HSE06+D3 gives fluorine in Fmmm (remark: doubtful: two programs disagree under rVV10) a theoretical smallest direct gap of 6.013 eV.
r2SCAN gives calcium magnesium oxide in Pmmn a static dielectric constant of 27.0.
LDA predicts that CuAl₂AsS₂ in I4̄m2 has a bulk modulus of 88 GPa.
r2SCAN gives TiMo2Ir in F-43m a density of states within about 0.2 eV of the Fermi level of 0.742 states/eV per atom, a mean Fermi velocity of 3.545 10⁵ m/s, a Drude plasma energy (mean over directions) of 4.206 eV and a resistivity times mean free path, ρλ (mean over directions) of 11.52 10⁻¹⁶ Ω m².
PBEsol gives hexagonal MnPtGa in P63/mmc a formation energy of -0.41 eV per atom.
r2SCAN gives LuWO₄ in P2/c (at 20 gigapascals) a lattice constant a of 4.930 Å, a lattice constant b of 5.231 Å, a lattice constant c of 5.029 Å, a density of 10.94 g/cm³, a mean distance to the nearest neighbour of 1.924 Å and a shortest distance from O to its first shell of neighbours of 1.824 Å.
r2SCAN gives LaPdP in I4₁md (remark: without LO-TO splitting) a highest zone-center phonon of 307 cm⁻¹.
MS-PBEl gives Cs₂SnP₂ in Ibam a volume of 39.7 Å³ per atom.
PBEsol gives AlInGaBAs₄ in Pm a theoretical band gap of 0.23 eV.
PBEsol gives Mg₄ZnS₂Se₃ in Imm2 (under biaxial strain of -1.5% in the (001) plane) a volume of 23.6 Å³ per atom.
PBEsol predicts that SnSi₆C in P3m1 (at 15 gigapascals) has a lowest optical phonon at the zone centre (negative if imaginary) of -46.70 cm⁻¹.
SG4 gives BaMgAu2Sn in F222 a volume of 24.8 Å³ per atom.